DFT results

crystal  symmetry  system  method  remark  DOS within ~0.2 eV of EF [states/eV per atom]
AlZr6O(11-20) surface  R-3, rhombohedral  12.5-Å-thick slab  HSE06  -  0.732
Al4PtCo2Ru(11-20) surface  R-3m, rhombohedral  8.3-Å-thick slab  r²SCAN  doubtful  0.510
ScGeTe  -  (100)-oriented slab, approximately 10 Å thick, indexed in the ordered unit cell, with Se on the outermost Te sites  SCAN+rVV10  doubtful  0.321
Zn4Ag3Pt(1 1 0) surface  P4/mmm, tetragonal  6.1-Å-thick slab  HSE06  doubtful  0.363